Relaxed structures from a DFT study of Mo on Si's site at the Si core of the basal 30° Shockley partial in SiC (P63mc)

They can include metastable forms and reference structures, such as a clean host or a free molecule. Learned potentials proposed many of the starting structures, and made any amorphous part.

The defect in the dipole's cell (C448MoSi447, charge +2), relaxed in r2SCAN:
896
Lattice="19.1785 -20.1684 -0.681 18.2296 20.1684 0.7312 0 0 12.3107" pbc="T T T"
C 20.695 -0.312 0.025
Si 11.867 0.265 0.049
Si 17.14 0.313 0.036
Si 20.812 -2.204 0.148
C 15.395 -0.33 0.091
C 17.27 -17.957 0.187
Si 20.836 -17.333 0.193
C 20.887 -15.442 0.248
C 20.898 -5.353 0.249
Si 19.102 -4.732 0.234
C 19.054 -2.834 0.164
C 24.441 -2.816 0.21
Si 15.49 -2.219 0.197
C 15.552 -15.434 0.281
Si 19.115 -14.809 0.257
C 19.141 -12.913 0.29
C 24.501 -12.928 0.315
Si 15.587 -12.286 0.323
Si 20.926 -12.292 0.292
C 15.593 -10.402 0.325
C 20.932 -10.399 0.304
Si 17.37 -9.772 0.303
Si 22.714 -9.769 0.326
C 17.363 -7.878 0.287
C 22.707 -7.864 0.322
Si 15.582 -7.26 0.3
Si 20.918 -7.25 0.288
C 15.563 -5.375 0.274
Si 13.781 -4.755 0.314
Si 24.474 -4.723 0.292
C 13.743 -2.862 0.278
Si 10.249 -2.317 0.338
Si 26.238 -2.229 0.261
C 13.806 -12.902 0.361
C 10.258 -10.387 0.426
C 26.288 -10.407 0.387
Si 12.039 -9.77 0.375
C 12.034 -7.89 0.357
Si 10.254 -7.282 0.418
Si 26.287 -7.23 0.397
C 10.25 -5.412 0.422
C 26.284 -5.311 0.368
Si 28.072 -9.777 0.453
C 28.069 -7.862 0.479
Si 8.479 -4.782 0.496
Si 29.9 -4.71 0.544
C 8.487 -2.905 0.536
C 31.674 -5.353 0.596
C 29.939 -2.805 0.6
Si 8.666 0.248 0.593
C 3.219 -2.844 0.665
Si 4.998 -2.22 0.65
Si 31.759 -2.197 0.686
C 5.073 -0.327 0.748
C 31.876 -0.299 0.827
Si 3.325 0.313 0.776
Si 35.424 0.322 0.833
Si 30.153 0.35 0.896
C 3.424 2.203 0.872
Si 7.05 2.786 0.938
C 8.847 2.115 0.99
C 30.202 2.244 1.015
Si 33.745 2.848 0.955
C 7.09 4.684 0.996
Si 5.303 5.335 0.964
Si 7.112 7.855 1.042
Si 28.493 2.983 1.14
Si 10.697 5.295 1.123
Si 32.023 5.379 1.064
C 10.69 7.21 1.125
C 28.489 4.829 1.159
Si 26.714 5.438 1.247
C 26.71 7.305 1.232
Si 12.472 7.85 1.207
Si 28.491 7.914 1.171
C 12.466 9.752 1.217
Si 24.926 10.406 1.228
C 24.929 12.283 1.223
Si 12.475 12.917 1.248
C 24.992 2.25 1.319
C 12.497 4.683 1.26
C 23.18 4.757 1.325
Si 16.073 5.352 1.33
Si 21.397 5.381 1.347
C 16.052 7.247 1.285
C 21.383 7.268 1.311
Si 17.825 7.88 1.306
Si 23.151 7.906 1.286
C 17.818 9.767 1.293
C 23.149 9.78 1.266
Si 14.249 10.388 1.262
Si 19.595 10.403 1.293
C 14.254 12.29 1.282
C 19.603 12.294 1.3
Si 17.828 12.916 1.308
Si 23.158 12.913 1.27
C 17.853 14.805 1.338
C 23.174 14.794 1.301
Si 16.083 15.437 1.337
Si 21.41 15.433 1.337
C 14.341 2.19 1.425
C 19.703 2.217 1.434
Si 12.522 2.786 1.356
Si 17.909 2.841 1.431
Si 23.212 2.879 1.382
C 17.864 4.728 1.361
C 16.132 17.334 1.397
Si 17.925 17.964 1.415
C 23.335 -0.303 1.545
Si 25.046 0.36 1.496
C 18.002 19.859 1.492
C 18.054 -0.322 1.582
Si 14.449 0.299 1.604
Si 19.791 0.324 1.55
C 19.93 -17.959 1.718
Si 18.169 -17.328 1.735
C 16.394 -2.846 1.736
C 21.73 -2.825 1.705
Si 18.146 -2.211 1.693
Si 23.495 -2.197 1.711
C 12.663 -0.351 1.697
C 18.215 -15.439 1.79
Si 16.45 -14.803 1.82
Si 21.793 -14.816 1.796
C 21.818 -12.917 1.828
Si 18.253 -12.29 1.834
C 18.26 -10.401 1.84
Si 20.039 -9.77 1.84
C 14.695 -7.879 1.848
C 20.031 -7.872 1.828
Si 18.247 -7.254 1.82
C 18.226 -5.364 1.785
C 23.581 -5.341 1.829
Si 16.44 -4.74 1.796
Si 21.779 -4.726 1.784
C 27.213 -2.751 1.846
Si 12.828 -2.233 1.81
C 16.471 -12.912 1.852
Si 12.927 -12.27 1.911
Si 23.606 -12.298 1.852
C 12.928 -10.396 1.905
C 23.61 -10.399 1.871
Si 14.704 -9.769 1.867
Si 25.394 -9.769 1.917
C 25.388 -7.854 1.925
Si 12.914 -7.264 1.884
Si 23.597 -7.242 1.868
C 12.895 -5.378 1.869
Si 11.114 -4.756 1.945
Si 27.198 -4.688 1.92
Si 9.365 -9.768 1.974
C 9.363 -7.896 1.962
Si 7.589 -7.272 2.022
Si 28.97 -7.237 2.036
C 7.598 -5.398 2.046
C 11.068 -2.831 1.952
C 28.98 -5.327 2.053
Si 5.838 -4.747 2.105
Si 7.665 -2.258 2.118
Si 29.055 -2.174 2.14
Si 32.585 -4.726 2.158
C 5.876 -2.855 2.163
C 32.632 -2.826 2.223
Si 2.349 -2.208 2.215
C 7.826 -0.367 2.196
Si 34.436 -2.202 2.262
C 2.419 -0.313 2.292
Si 0.668 0.319 2.313
Si 6.025 0.287 2.277
C 29.244 -0.291 2.42
C 34.519 -0.306 2.359
Si 32.767 0.331 2.393
Si 27.611 0.547 2.372
C 6.125 2.175 2.445
Si 4.344 2.819 2.429
C 32.845 2.22 2.488
C 4.394 4.713 2.487
Si 9.779 2.726 2.62
Si 31.101 2.868 2.557
C 9.791 4.645 2.626
C 31.126 4.752 2.608
Si 8 5.306 2.56
C 8.008 7.22 2.586
C 27.611 2.362 2.688
Si 29.376 5.427 2.689
C 29.377 7.298 2.7
Si 9.793 7.845 2.654
C 9.788 9.752 2.681
Si 11.571 10.387 2.747
Si 25.848 2.931 2.829
C 25.826 4.795 2.797
Si 13.393 5.329 2.801
Si 24.051 5.408 2.848
C 13.376 7.23 2.761
C 24.043 7.286 2.821
Si 15.153 7.866 2.812
Si 20.49 7.891 2.848
Si 25.817 7.914 2.778
C 15.144 9.759 2.807
C 20.486 9.773 2.83
C 25.815 9.782 2.758
Si 16.925 10.396 2.83
Si 22.261 10.408 2.81
C 11.572 12.296 2.773
C 16.932 12.292 2.842
C 22.268 12.293 2.811
Si 15.154 12.914 2.83
Si 20.495 12.918 2.839
C 11.607 2.135 2.898
C 22.352 2.231 2.934
C 15.191 4.714 2.87
C 20.526 4.739 2.896
Si 18.74 5.366 2.893
C 18.721 7.257 2.852
C 15.179 14.807 2.861
C 20.517 14.803 2.87
Si 18.75 15.437 2.887
C 18.795 17.33 2.944
C 26.051 -0.258 3.01
C 17.037 2.207 2.98
Si 15.235 2.825 2.953
Si 20.568 2.855 2.958
C 15.403 -0.334 3.136
C 20.694 -0.312 3.103
Si 17.143 0.312 3.095
Si 22.429 0.338 3.065
C 19.05 -2.834 3.245
Si 20.808 -2.203 3.224
C 17.269 -17.956 3.264
Si 20.837 -17.333 3.269
C 20.888 -15.442 3.325
Si 19.115 -14.809 3.335
C 15.564 -5.375 3.349
C 20.896 -5.355 3.328
Si 19.102 -4.732 3.314
C 13.743 -2.866 3.335
C 24.448 -2.793 3.276
Si 15.49 -2.222 3.262
Si 26.235 -2.141 3.303
Si 11.791 0.255 3.298
C 15.553 -15.433 3.358
C 13.807 -12.902 3.438
C 19.141 -12.913 3.367
C 24.499 -12.925 3.392
Si 15.588 -12.286 3.399
Si 20.926 -12.292 3.369
C 15.593 -10.402 3.399
C 20.932 -10.399 3.382
Si 17.37 -9.772 3.38
Si 22.714 -9.769 3.405
C 12.034 -7.891 3.434
C 17.363 -7.879 3.363
C 22.705 -7.865 3.401
Si 15.583 -7.26 3.378
Si 20.917 -7.249 3.367
C 26.282 -5.31 3.445
Si 13.782 -4.757 3.386
Si 24.479 -4.703 3.366
C 10.257 -10.386 3.504
C 26.288 -10.407 3.465
Si 12.038 -9.77 3.451
Si 28.072 -9.776 3.53
Si 10.253 -7.283 3.486
Si 26.286 -7.227 3.475
C 10.249 -5.414 3.493
C 28.068 -7.86 3.556
Si 8.476 -4.788 3.585
Si 29.898 -4.708 3.625
C 8.475 -2.916 3.647
Si 10.229 -2.315 3.599
C 31.673 -5.351 3.674
C 3.22 -2.843 3.736
C 29.935 -2.803 3.688
Si 5 -2.22 3.719
Si 31.753 -2.191 3.768
C 5.082 -0.326 3.792
Si 3.329 0.312 3.833
Si 8.593 0.263 3.842
C 31.851 -0.294 3.917
Si 35.425 0.322 3.91
C 3.427 2.202 3.947
Si 30.103 0.359 3.986
Si 7.035 2.801 4.023
Si 33.745 2.849 4.032
Si 5.3 5.341 4.043
C 8.812 2.138 4.087
C 30.203 2.242 4.096
C 7.082 4.694 4.076
Si 32.024 5.38 4.141
Si 7.112 7.855 4.12
C 10.219 -0.506 4.162
Si 28.482 2.936 4.215
C 28.485 4.804 4.235
Si 10.699 5.295 4.197
C 10.691 7.21 4.201
Si 28.489 7.915 4.248
C 12.503 4.688 4.331
Si 26.714 5.427 4.315
C 26.71 7.299 4.308
Si 12.473 7.85 4.284
C 12.466 9.752 4.295
C 23.15 9.78 4.343
Si 14.249 10.388 4.34
Si 24.926 10.407 4.304
C 24.929 12.285 4.3
Si 12.475 12.918 4.326
Si 23.159 12.913 4.345
C 24.994 2.263 4.386
Si 12.535 2.796 4.427
Si 23.217 2.876 4.448
C 17.863 4.726 4.439
C 23.181 4.757 4.4
Si 16.072 5.35 4.408
Si 21.399 5.381 4.422
C 16.052 7.246 4.363
C 21.384 7.268 4.388
Si 17.825 7.879 4.383
Si 23.151 7.905 4.362
C 17.818 9.767 4.371
Si 19.595 10.403 4.371
C 14.254 12.29 4.36
C 19.603 12.294 4.378
Si 17.828 12.916 4.386
C 17.853 14.805 4.416
C 23.174 14.794 4.374
Si 16.084 15.437 4.415
Si 21.41 15.434 4.412
Si 25.098 0.374 4.505
C 14.358 2.191 4.498
C 19.702 2.217 4.511
Si 17.909 2.839 4.509
C 16.132 17.333 4.474
Si 17.925 17.964 4.492
C 23.36 -0.29 4.596
Si 19.787 0.322 4.623
C 18.002 19.859 4.571
C 18.04 -0.32 4.662
Si 14.535 0.298 4.667
C 19.933 -17.96 4.795
Si 18.17 -17.329 4.812
C 16.384 -2.842 4.815
C 21.734 -2.821 4.779
Si 18.14 -2.21 4.77
Si 23.5 -2.181 4.773
C 12.848 -0.366 4.754
C 18.215 -15.439 4.868
Si 16.449 -14.803 4.898
Si 21.79 -14.812 4.875
C 16.47 -12.911 4.93
C 21.817 -12.914 4.907
Si 18.253 -12.289 4.911
Si 23.606 -12.298 4.93
C 18.259 -10.401 4.918
C 23.61 -10.398 4.95
Si 14.709 -9.775 4.944
Si 20.038 -9.77 4.918
C 14.706 -7.892 4.926
C 20.03 -7.872 4.907
Si 18.245 -7.254 4.898
Si 23.598 -7.239 4.942
C 12.929 -5.417 4.946
C 18.223 -5.363 4.863
C 23.583 -5.337 4.902
Si 16.435 -4.738 4.875
Si 21.782 -4.722 4.859
C 27.199 -2.737 4.907
Si 12.873 -2.26 4.884
Si 12.927 -12.27 4.988
C 12.929 -10.395 4.983
Si 25.394 -9.768 4.994
C 9.365 -7.888 5.04
C 25.388 -7.853 5.002
Si 12.931 -7.284 4.962
Si 11.154 -4.836 5.019
Si 27.192 -4.672 4.988
C 11.168 -3.007 5.022
Si 9.367 -9.765 5.052
Si 7.588 -7.273 5.101
Si 28.968 -7.234 5.113
C 7.59 -5.403 5.126
C 28.975 -5.324 5.13
Si 5.829 -4.753 5.184
Si 32.587 -4.727 5.234
C 5.843 -2.868 5.243
Si 7.602 -2.25 5.199
Si 29.028 -2.156 5.217
C 32.636 -2.828 5.297
Si 2.356 -2.208 5.292
Si 34.437 -2.202 5.338
C 7.614 -0.357 5.296
C 2.437 -0.313 5.368
C 34.524 -0.306 5.432
Si 0.676 0.318 5.39
Si 5.928 0.303 5.368
C 29.162 -0.264 5.494
Si 32.777 0.333 5.459
C 6.1 2.188 5.525
Si 4.333 2.831 5.509
C 32.848 2.221 5.564
Si 31.104 2.869 5.628
C 4.388 4.72 5.565
Si 8.002 5.307 5.637
Si 9.798 2.739 5.688
C 9.797 4.652 5.703
C 31.127 4.753 5.684
C 8.009 7.22 5.664
Si 9.793 7.844 5.732
C 27.591 2.377 5.762
Si 29.377 5.428 5.755
C 13.374 7.228 5.84
C 29.377 7.299 5.774
C 9.788 9.752 5.759
C 25.816 9.784 5.835
Si 11.571 10.388 5.824
C 10.244 -0.515 5.901
Si 25.841 2.944 5.883
C 25.822 4.804 5.873
Si 13.391 5.325 5.882
Si 24.049 5.412 5.92
C 18.721 7.257 5.929
C 24.042 7.289 5.898
Si 15.152 7.866 5.89
Si 20.491 7.891 5.924
Si 25.817 7.915 5.852
C 15.144 9.759 5.885
C 20.486 9.773 5.908
Si 16.925 10.395 5.907
Si 22.261 10.409 5.887
C 11.571 12.298 5.85
C 16.932 12.291 5.92
C 22.269 12.295 5.889
Si 15.154 12.914 5.908
Si 20.496 12.918 5.917
C 15.18 14.807 5.938
C 20.518 14.804 5.947
C 25.955 -0.287 6.041
C 11.638 2.154 5.958
C 22.358 2.233 6.009
Si 15.232 2.824 6.034
Si 20.571 2.855 6.031
C 15.189 4.713 5.95
C 20.528 4.739 5.973
Si 18.741 5.366 5.969
Si 18.751 15.438 5.964
C 18.798 17.332 6.021
Si 22.446 0.341 6.112
Si 27.6 0.559 6.098
C 17.036 2.207 6.061
C 15.397 -0.33 6.248
C 20.707 -0.311 6.175
Si 11.867 0.265 6.205
Si 17.142 0.313 6.192
C 17.269 -17.957 6.342
Si 20.836 -17.333 6.349
C 19.054 -2.833 6.32
Si 20.814 -2.202 6.296
C 15.552 -15.434 6.436
C 20.887 -15.442 6.403
Si 19.115 -14.809 6.413
C 19.141 -12.913 6.445
Si 20.926 -12.291 6.447
C 17.363 -7.878 6.443
Si 20.918 -7.248 6.444
C 15.563 -5.374 6.43
C 20.898 -5.353 6.404
Si 19.103 -4.731 6.39
Si 24.474 -4.706 6.44
C 13.743 -2.862 6.434
C 24.435 -2.801 6.352
Si 15.49 -2.219 6.353
Si 26.209 -2.149 6.359
C 13.805 -12.902 6.516
C 24.502 -12.928 6.47
Si 15.587 -12.286 6.478
C 15.593 -10.403 6.48
C 20.932 -10.398 6.46
C 26.289 -10.406 6.542
Si 12.039 -9.77 6.53
Si 17.37 -9.772 6.459
Si 22.714 -9.768 6.482
C 12.034 -7.89 6.512
C 22.706 -7.863 6.477
Si 15.582 -7.26 6.456
C 26.281 -5.304 6.519
Si 13.781 -4.755 6.469
Si 10.249 -2.317 6.494
C 10.258 -10.388 6.581
Si 28.072 -9.775 6.608
C 28.068 -7.859 6.634
Si 10.254 -7.282 6.573
Si 26.286 -7.224 6.551
C 10.25 -5.412 6.578
Si 8.479 -4.782 6.652
Si 29.9 -4.706 6.696
C 8.487 -2.905 6.691
Si 8.666 0.248 6.748
C 31.674 -5.351 6.75
C 3.219 -2.844 6.82
C 29.941 -2.803 6.753
Si 4.998 -2.22 6.805
Si 31.76 -2.195 6.839
C 5.073 -0.327 6.904
Si 3.325 0.313 6.931
C 31.883 -0.298 6.981
Si 30.158 0.348 7.043
Si 35.423 0.322 6.987
C 3.424 2.203 7.028
C 8.847 2.114 7.146
Si 7.05 2.786 7.094
Si 33.743 2.848 7.109
Si 5.303 5.336 7.12
C 30.204 2.244 7.168
C 7.09 4.684 7.152
Si 32.021 5.379 7.219
Si 7.112 7.855 7.197
Si 28.493 2.985 7.276
C 28.491 4.832 7.311
Si 10.697 5.295 7.278
C 10.691 7.21 7.28
Si 28.49 7.913 7.325
C 12.498 4.683 7.415
Si 26.715 5.437 7.385
C 16.053 7.247 7.44
C 26.709 7.305 7.385
Si 12.472 7.851 7.362
Si 23.151 7.906 7.439
C 12.465 9.752 7.372
C 17.818 9.767 7.448
C 23.149 9.78 7.421
Si 14.249 10.388 7.417
Si 19.595 10.403 7.448
Si 24.926 10.406 7.383
C 14.254 12.29 7.437
C 24.929 12.283 7.379
Si 12.475 12.919 7.403
Si 23.158 12.913 7.425
Si 25.06 0.378 7.54
C 24.998 2.262 7.458
Si 12.522 2.786 7.511
Si 23.216 2.884 7.519
C 17.865 4.728 7.516
C 23.182 4.76 7.477
Si 16.073 5.352 7.485
Si 21.398 5.382 7.498
C 21.384 7.269 7.466
Si 17.826 7.88 7.46
C 19.603 12.294 7.455
Si 17.828 12.916 7.463
C 17.853 14.806 7.494
C 23.174 14.793 7.456
Si 16.083 15.438 7.492
Si 21.41 15.433 7.492
C 14.341 2.19 7.581
C 19.707 2.218 7.587
Si 17.911 2.841 7.586
C 16.131 17.334 7.552
Si 17.924 17.964 7.57
C 18.001 19.859 7.647
C 18.063 -0.321 7.739
C 23.351 -0.294 7.687
Si 19.802 0.326 7.694
Si 18.15 -2.211 7.847
Si 14.45 0.299 7.76
C 19.93 -17.959 7.873
Si 18.169 -17.328 7.89
C 18.215 -15.439 7.946
C 18.227 -5.363 7.941
Si 21.782 -4.723 7.937
C 16.397 -2.845 7.892
C 21.735 -2.82 7.859
Si 23.5 -2.189 7.85
C 12.664 -0.351 7.852
Si 16.449 -14.803 7.975
Si 21.793 -14.816 7.952
C 16.471 -12.912 8.008
C 21.819 -12.916 7.984
Si 18.253 -12.29 7.989
Si 23.607 -12.298 8.007
C 18.26 -10.401 7.996
C 23.61 -10.398 8.026
Si 14.704 -9.769 8.022
Si 20.039 -9.77 7.996
C 14.695 -7.88 8.004
C 20.031 -7.871 7.984
Si 12.914 -7.264 8.039
Si 18.247 -7.254 7.975
Si 23.598 -7.24 8.02
C 12.895 -5.378 8.024
C 23.583 -5.337 7.981
Si 16.44 -4.739 7.952
C 27.214 -2.73 7.976
Si 12.828 -2.233 7.965
Si 12.927 -12.27 8.067
C 12.928 -10.396 8.061
Si 9.365 -9.769 8.129
Si 25.394 -9.768 8.071
C 9.363 -7.896 8.117
C 25.388 -7.852 8.079
Si 11.114 -4.756 8.1
Si 27.198 -4.678 8.061
C 11.068 -2.831 8.108
Si 7.59 -7.272 8.178
Si 28.969 -7.235 8.189
C 7.598 -5.399 8.201
C 28.979 -5.322 8.206
Si 5.838 -4.747 8.261
Si 32.585 -4.726 8.313
C 5.876 -2.855 8.319
Si 7.665 -2.258 8.273
Si 29.064 -2.169 8.292
C 32.632 -2.826 8.378
Si 2.348 -2.208 8.37
Si 34.436 -2.202 8.418
C 7.826 -0.367 8.351
C 2.418 -0.313 8.447
Si 6.025 0.287 8.432
Si 27.69 0.57 8.447
C 34.521 -0.306 8.515
Si 0.668 0.319 8.469
Si 32.77 0.331 8.548
C 29.288 -0.295 8.593
C 6.125 2.175 8.6
C 32.845 2.219 8.644
Si 4.344 2.819 8.584
C 4.394 4.713 8.643
Si 31.1 2.867 8.711
Si 8.001 5.307 8.715
C 8.008 7.22 8.741
C 27.621 2.371 8.847
Si 9.779 2.726 8.776
C 9.791 4.645 8.782
C 31.125 4.751 8.764
Si 29.375 5.426 8.843
Si 9.793 7.845 8.809
C 9.788 9.753 8.836
Si 25.869 2.953 8.933
C 25.828 4.805 8.947
C 13.376 7.23 8.917
C 29.376 7.298 8.856
Si 25.817 7.913 8.931
C 25.816 9.781 8.914
Si 11.571 10.388 8.902
C 11.571 12.298 8.927
C 15.191 4.714 9.025
Si 13.393 5.329 8.956
Si 18.739 5.367 9.047
Si 24.05 5.412 8.997
C 18.72 7.258 9.007
C 24.043 7.287 8.977
Si 15.153 7.866 8.967
Si 20.49 7.892 9.002
C 15.144 9.759 8.963
C 20.486 9.774 8.985
Si 16.925 10.396 8.985
Si 22.261 10.408 8.965
C 16.932 12.292 8.997
C 22.268 12.293 8.967
Si 15.154 12.914 8.985
Si 20.495 12.918 8.994
C 15.179 14.808 9.016
C 20.516 14.803 9.025
Si 18.75 15.437 9.042
C 26.115 -0.284 9.075
C 11.607 2.135 9.053
C 17.038 2.207 9.134
C 22.359 2.241 9.085
Si 15.235 2.825 9.108
Si 20.562 2.859 9.11
C 20.526 4.741 9.051
C 18.794 17.331 9.099
Si 17.146 0.313 9.249
Si 22.435 0.36 9.178
C 15.405 -0.334 9.291
C 20.71 -0.309 9.263
C 17.269 -17.957 9.42
Si 20.837 -17.333 9.424
C 19.057 -2.831 9.402
C 24.454 -2.793 9.431
Si 15.491 -2.222 9.417
Si 20.817 -2.202 9.375
C 15.553 -15.434 9.513
C 20.887 -15.442 9.48
Si 19.115 -14.809 9.49
C 19.141 -12.913 9.523
C 24.5 -12.925 9.548
Si 20.926 -12.292 9.524
C 20.932 -10.399 9.537
Si 17.37 -9.772 9.535
C 17.363 -7.878 9.519
Si 15.583 -7.26 9.533
Si 20.918 -7.249 9.522
C 15.564 -5.375 9.504
C 20.899 -5.351 9.483
Si 13.782 -4.757 9.541
Si 19.103 -4.73 9.469
Si 24.48 -4.712 9.517
C 13.744 -2.866 9.49
Si 26.255 -2.195 9.462
Si 11.79 0.255 9.453
C 13.806 -12.902 9.594
Si 15.588 -12.286 9.554
C 15.593 -10.403 9.555
C 26.289 -10.406 9.619
Si 12.038 -9.77 9.606
Si 22.714 -9.769 9.559
C 12.034 -7.891 9.589
C 22.706 -7.864 9.555
Si 10.253 -7.283 9.641
Si 26.288 -7.227 9.627
C 10.248 -5.414 9.648
C 26.286 -5.305 9.595
C 10.257 -10.387 9.66
Si 28.072 -9.776 9.685
C 28.069 -7.86 9.711
Si 8.476 -4.788 9.74
C 31.674 -5.352 9.829
Si 29.899 -4.71 9.78
C 8.474 -2.916 9.802
C 29.936 -2.806 9.844
Si 10.229 -2.315 9.754
C 3.22 -2.843 9.892
Si 5 -2.22 9.875
Si 31.756 -2.191 9.925
C 5.082 -0.326 9.947
Si 3.329 0.312 9.988
Si 8.593 0.263 9.997
C 31.864 -0.295 10.08
Si 35.426 0.322 10.066
Si 30.121 0.357 10.143
C 3.427 2.202 10.102
C 8.812 2.138 10.242
Si 7.035 2.802 10.178
Si 33.744 2.848 10.187
C 7.082 4.694 10.231
Si 5.3 5.341 10.198
C 10.218 -0.506 10.317
C 30.204 2.241 10.255
Si 32.023 5.379 10.296
Si 7.112 7.855 10.275
Si 28.485 2.939 10.37
C 28.484 4.804 10.396
Si 10.699 5.295 10.353
C 10.691 7.21 10.356
Si 12.473 7.85 10.439
Si 28.489 7.914 10.404
C 12.466 9.752 10.45
C 24.999 2.338 10.542
C 12.503 4.688 10.486
Si 26.715 5.428 10.473
C 16.052 7.246 10.518
C 21.383 7.271 10.544
C 26.709 7.299 10.464
Si 17.825 7.88 10.539
Si 23.151 7.907 10.518
C 17.818 9.767 10.526
C 23.15 9.781 10.499
Si 14.249 10.388 10.495
Si 19.595 10.403 10.526
Si 24.926 10.407 10.46
C 14.254 12.29 10.515
C 19.603 12.294 10.533
C 24.929 12.285 10.455
Si 12.475 12.918 10.481
Si 17.828 12.916 10.541
Si 23.159 12.913 10.501
C 23.174 14.794 10.529
Si 12.535 2.796 10.582
Si 23.178 2.901 10.607
C 17.863 4.727 10.594
C 23.178 4.768 10.558
Si 16.071 5.351 10.563
Si 21.391 5.388 10.578
C 17.853 14.805 10.572
Si 16.083 15.437 10.57
Si 21.41 15.434 10.567
C 16.132 17.333 10.63
Si 17.925 17.964 10.648
Mo 25.188 0.368 10.652
C 14.358 2.192 10.652
C 19.704 2.218 10.666
Si 17.907 2.84 10.664
C 18.002 19.859 10.727
C 18.043 -0.319 10.816
C 23.337 -0.292 10.785
Si 14.535 0.298 10.821
Si 19.789 0.326 10.779
C 21.742 -2.816 10.938
Si 18.141 -2.209 10.925
Si 23.521 -2.228 10.947
C 12.848 -0.366 10.909
C 19.933 -17.96 10.95
Si 18.17 -17.329 10.968
C 18.216 -15.439 11.023
Si 21.79 -14.813 11.03
C 18.224 -5.363 11.018
Si 16.435 -4.738 11.03
Si 21.784 -4.728 11.016
C 16.385 -2.842 10.97
Si 12.873 -2.26 11.039
Si 16.449 -14.803 11.053
C 16.471 -12.911 11.086
C 21.817 -12.914 11.062
Si 12.927 -12.27 11.143
Si 18.253 -12.29 11.067
Si 23.606 -12.298 11.085
C 12.929 -10.395 11.138
C 18.26 -10.401 11.074
C 23.61 -10.398 11.105
Si 14.709 -9.775 11.1
Si 20.039 -9.77 11.073
Si 25.394 -9.769 11.149
C 14.706 -7.892 11.081
C 20.03 -7.871 11.061
Si 12.931 -7.284 11.117
Si 18.245 -7.254 11.053
Si 23.598 -7.244 11.097
C 12.929 -5.417 11.101
C 23.585 -5.34 11.057
Si 27.197 -4.69 11.147
C 27.203 -2.75 11.076
Si 9.367 -9.765 11.208
C 9.365 -7.888 11.196
C 25.39 -7.852 11.157
Si 11.154 -4.836 11.174
C 11.168 -3.007 11.177
Si 7.588 -7.273 11.257
Si 28.97 -7.239 11.268
C 7.59 -5.403 11.281
C 28.978 -5.329 11.285
Si 5.829 -4.753 11.339
Si 32.587 -4.728 11.39
C 5.843 -2.868 11.398
Si 2.356 -2.208 11.448
Si 7.602 -2.25 11.355
Si 29.035 -2.164 11.375
C 32.636 -2.829 11.455
Si 34.438 -2.202 11.495
C 7.614 -0.357 11.451
C 2.437 -0.313 11.524
Si 0.676 0.318 11.546
Si 5.928 0.303 11.524
C 29.161 -0.266 11.646
C 34.527 -0.307 11.591
Si 32.781 0.332 11.618
C 6.1 2.188 11.68
C 32.848 2.221 11.721
Si 4.333 2.831 11.664
C 4.388 4.72 11.721
Si 9.798 2.739 11.843
Si 31.105 2.87 11.786
C 31.127 4.753 11.841
Si 8.002 5.307 11.792
C 8.008 7.22 11.819
C 27.585 2.377 11.927
C 9.797 4.652 11.858
Si 29.377 5.428 11.914
C 29.377 7.299 11.93
Si 9.793 7.844 11.887
C 9.788 9.752 11.914
C 25.821 4.814 12.039
Si 13.391 5.325 12.037
C 13.374 7.228 11.995
Si 15.152 7.866 12.045
Si 25.818 7.914 12.009
C 15.144 9.759 12.04
C 25.816 9.783 11.991
Si 11.571 10.387 11.979
Si 22.261 10.409 12.043
C 11.572 12.296 12.005
C 22.269 12.295 12.044
C 10.244 -0.515 12.056
C 11.638 2.154 12.113
Si 25.846 2.964 12.094
C 15.189 4.713 12.106
C 20.526 4.74 12.129
Si 18.738 5.367 12.126
Si 24.045 5.417 12.085
C 18.721 7.258 12.085
C 24.041 7.291 12.055
Si 20.49 7.892 12.082
C 20.486 9.774 12.063
Si 16.925 10.395 12.063
C 16.932 12.291 12.075
Si 15.155 12.913 12.063
Si 20.496 12.919 12.072
C 15.179 14.806 12.094
C 20.518 14.804 12.103
Si 18.751 15.438 12.12
Si 27.617 0.56 12.236
C 17.035 2.207 12.216
C 22.355 2.234 12.168
Si 15.231 2.824 12.189
Si 20.561 2.857 12.191
C 18.798 17.332 12.177
C 25.972 -0.359 12.311
Si 22.419 0.347 12.319
